B2O3-Al2O3-ZnO glass (molar ratio 40:20:40)
functional: r2SCAN with HSE06's shift
remark: a learned potential made the glass
calculated Tauc gap: 5.267 eV
refractive index at 633 nm: 1.621

La18.18O63.64Si18.18 glass, C_O
functional: HSE
remark: this method missed its lab check; a learned potential made the glass
standard deviation over sites of the vertical level above valence band (charge +2 to +1): 0.75 eV
standard deviation over sites of the vertical level above valence band (charge +1 to +2): 0.58 eV
standard deviation over sites of the vertical level above valence band (charge +1 to 0): 0.35 eV
standard deviation over sites of the vertical level above valence band (charge 0 to +1): 0.48 eV
standard deviation over sites of the vertical level above valence band (charge -1 to 0): 0.66 eV
standard deviation over sites of the vertical level above valence band (charge -1 to -2): 0.41 eV

Si0.67N0.17H0.16 glass (2.361 g/cm3)
functional: r2SCAN+rVV10
remark: a learned potential made the glass; this method failed its lab check; its conductivities tend to be low
Allen-Feldman thermal conductivity at 300 K: 0.698 W/(m K)
thermal diffusivity at 300 K: 0.386 mm²/s

amorphous N50Si50 at 2.854 g/cm³
functional: r2SCAN+rVV10
remark: a learned potential made the glass; this method failed its lab check; its conductivities tend to be low
Allen-Feldman thermal conductivity (600 K): 1.53 W/(m K)

Hf33.33O66.67 glass, Sn_Hf
functional: HSE
remark: this method failed its lab check; a learned potential made the glass; the carrier often lies away from the defect
standard deviation over sites of the transition level above valence band (+1/0): 0.23 eV

B0.37N0.32H0.31 glass (2.405 g/cm3)
functional: r2SCAN+rVV10
remark: a learned potential made the glass; the glass is under strong stress
electronic dielectric constant: 4.74
static dielectric constant: 7.81

Hf21.6La17O46.6N14.7 glass
functional: r2SCAN with HSE06's shift
remark: a learned potential made the glass
calculated Tauc gap: 3.731 eV
refractive index at 633 nm: 2.240

SnO2-ZrO2-In2O3-ZnO glass (molar ratio 78.5:11.5:4.7:5.2)
functional: r2SCAN+rVV10
remark: a learned potential made the glass
Cahill-Pohl minimum thermal conductivity at 300 K: 0.99 W/(m K)
Cahill-Pohl minimum thermal conductivity at high temperature: 1.1 W/(m K)
longitudinal speed of sound: 5.44 km/s
transverse speed of sound: 2.82 km/s

amorphous Ta73Hf19Nb8 oxide
functional: r2SCAN+rVV10
remark: a learned potential made the glass; this method failed its lab check; its conductivities tend to be low
Allen-Feldman thermal conductivity at 300 K: 0.686 W/(m K)
thermal diffusivity at 300 K: 0.306 mm²/s

SiO2-Al2O3-P2O5 glass (molar ratio 68.4:18.4:13.2)
functional: r2SCAN+rVV10
remark: a learned potential made the glass; this method failed its lab check; its conductivities tend to be low
Allen-Feldman thermal conductivity (100 K): 0.426 W/(m K)
Allen-Feldman thermal conductivity (150 K): 0.589 W/(m K)
Allen-Feldman thermal conductivity (200 K): 0.703 W/(m K)
Allen-Feldman thermal conductivity (250 K): 0.786 W/(m K)
Allen-Feldman thermal conductivity (400 K): 0.936 W/(m K)
Allen-Feldman thermal conductivity (500 K): 0.992 W/(m K)

amorphous Zn46In26Si15Ga13 oxide
functional: r2SCAN+rVV10
remark: a learned potential made the glass
harmonic heat capacity (500 K): 0.548 J/(g K)
harmonic heat capacity (600 K): 0.567 J/(g K)

SiO2-Y2O3-CaO glass (molar ratio 67.1:22:11)
functional: r2SCAN+rVV10
remark: a learned potential made the glass; this method failed its lab check; its conductivities tend to be low
Allen-Feldman thermal conductivity (600 K): 0.825 W/(m K)